First-principles data

## Zr2Al3C4 (P3m1)
DFT-r2SCAN results
E_hull (compound itself excluded from the hull): 35 meV atom⁻¹

## NaLu2AuTe4 (R3m)
DFT-r2SCAN results
cell volume per atom: 30.4 Å³ per atom